rSCAN gives a H_{i}^× center in α-calcium dihydride (supercell of 24 atoms) a net spin magnetic moment per cell of 1 μ_B and a max. atomic spin moment ms of 0.088 μ_B.
GGA-PBEsol gives Zr substituting for Lu in LuGaO3 (P3m1) (under -3.6% of biaxial strain in the (0001) plane (on the ordered crystal's own axes), 25% Zr) (remark: doubtful) a net spin magnetic moment per cell of 0.112 μ_B and a max. atomic spin moment ms of 0.008 μ_B.
GGA-PBEsol gives vanadium at the Ge position in rhombohedral zinc germanium dinitride (R3m) (substituted fraction x = 1/7) (remark: doubtful: the k-mesh, or the interpolation on it, may be too coarse) a net spin magnetic moment per cell of 0.926 μ_B and a max. atomic spin moment ms of 0.805 μ_B.
DFT-LDA gives a neutral Al vacancy (site 2 of 4) in GaAl4As4Sb (Cm) (30-atom cell) (remark: doubtful) a net spin magnetic moment per cell of 0.265 μ_B and a max. atomic spin moment ms of 0.076 μ_B.
r2SCAN meta-GGA predicts that a Bi_{Pb} center in cubic rubidium hexachloroplumbate(IV) (Fm-3m) (substituted fraction x = 1/4) has a net spin magnetic moment per cell of 0.998 μ_B and a max. atomic spin moment ms of 0.132 μ_B.
DFT-LDA predicts that a V_{I}^× center in CsCl-type thallium monoiodide (Pm-3m) (supercell of 32 atoms) (remark: doubtful) has a net spin magnetic moment per cell of 0.000 μ_B and a max. atomic spin moment ms of 0.000 μ_B.
PBE+D3(BJ) gives a Sb_{Mo} center (site 4 of 4) in trigonal MoSSe (P3m1) (8.33% Sb substitution) (remark: doubtful) a net spin magnetic moment per cell of 0.348 μ_B and a max. atomic spin moment ms of 0.121 μ_B.
GGA-PBEsol predicts that a N_{O} center (site 3 of 6) in trigonal MgZn2O3 (P3m1) (16.7% N substitution) has a net spin magnetic moment per cell of 0.950 μ_B and a max. atomic spin moment ms of 0.314 μ_B.
DFT-LDA gives a Mo_{Re} center in tetragonal rhenium nitride tetrachloride (I4) (substituted fraction x = 1/4) (remark: doubtful: the moment doesn't fit the electron count, so bands are partly filled on this k-mesh) a net spin magnetic moment per cell of 0.802 μ_B and a max. atomic spin moment ms of 0.154 μ_B.
GGA-PBEsol predicts that a V_{N}^× center in sinoite (disilicon dinitride oxide) (supercell of 30 atoms) has a net spin magnetic moment per cell of 1 μ_B and a max. atomic spin moment ms of 0.166 μ_B.
PBE+rVV10L+U predicts that a Sb_{Cr} center in tetragonal SrCrO2 (P4/mmm) (substituted fraction x = 1/8) has a net spin magnetic moment per cell of 3 μ_B and a max. atomic spin moment ms of 3.570 μ_B.
revPBE gives Sr substituting for Cs in CsCdF3 (R-3m) (under +3% of biaxial strain in the (111) plane (on the ordered crystal's own axes), 1 in 8) (remark: doubtful) a net spin magnetic moment per cell of 0.000 μ_B and a max. atomic spin moment ms of 0.000 μ_B.
optB88-vdW gives a neutral N vacancy in a sheet of AlN (32-atom cell) a net spin magnetic moment per cell of 1 μ_B and a max. atomic spin moment ms of 0.214 μ_B.
PBE+D3(BJ) predicts that Sn substituting for Bi (8-fold site) in Bi2SO5 (Aem2) (1 in 8) has a net spin magnetic moment per cell of 1 μ_B.
GGA-PBEsol predicts that a V_{Al}^× center (4-fold site) in monoclinic GaAlO3 (Cm) (supercell of 30 atoms) has a net spin magnetic moment per cell of 3 μ_B and a max. atomic spin moment ms of 0.622 μ_B.
GGA-PBEsol predicts that a Cu_{Zn} center (site 2 of 3) in trigonal ordered Cd0.25Zn0.75O (P3m1) (substituted fraction x = 1/12) has a net spin magnetic moment per cell of 1.062 μ_B and a max. atomic spin moment ms of 0.555 μ_B.
PBE+D3(BJ) predicts that Sb substituting for Se in trigonal Se (P3221) (1 in 27) (remark: doubtful) has a net spin magnetic moment per cell of 0.153 μ_B and a max. atomic spin moment ms of 0.023 μ_B.
GGA-PBEsol predicts that a N_{O} center (site 2 of 3) in monoclinic HfSi3O8 (C2/m) (6.25% N substitution) has a net spin magnetic moment per cell of 0.999 μ_B and a max. atomic spin moment ms of 0.489 μ_B.
r2SCAN meta-GGA gives F substituting for O in nitratine (NaNO3) (R-3c) (16.7% F) a net spin magnetic moment per cell of 1 μ_B and a max. atomic spin moment ms of 0.327 μ_B.
GGA-PBEsol predicts that a Cu_{i}^× center in trigonal dilithium hexafluorozirconate (P-31m) (supercell of 27 atoms) has a net spin magnetic moment per cell of 1 μ_B and a max. atomic spin moment ms of 0.188 μ_B.
DFT-LDA predicts that a Ba_{Na}^× center in tetragonal Na2Li2Ba3SrH12 (P-4m2) (supercell of 40 atoms) (remark: doubtful) has a net spin magnetic moment per cell of 0.041 μ_B and a max. atomic spin moment ms of 0.002 μ_B.
GGA-PBE gives a neutral Zn vacancy in MgZnO2 (P4/mmm) (under +3% of biaxial strain in the (001) plane, 32-atom cell) (remark: doubtful: the moment doesn't fit the electron count, so bands are partly filled on this k-mesh) a net spin magnetic moment per cell of 0.520 μ_B and a max. atomic spin moment ms of 0.053 μ_B.
r2SCAN meta-GGA gives Ge substituting for Sb in trigonal Cs3Sb2Br9 (P-3m1) (1 in 4) (remark: doubtful: the moment doesn't fit the electron count, so bands are partly filled on this k-mesh) a net spin magnetic moment per cell of 0.556 μ_B and a max. atomic spin moment ms of 0.090 μ_B.
r2SCAN meta-GGA gives a Mo_{i}^× center in tetragonal Ba2CaMoO6 (I4/m) (supercell of 30 atoms) (remark: doubtful) a net spin magnetic moment per cell of 0.000 μ_B and a max. atomic spin moment ms of 0.940 μ_B.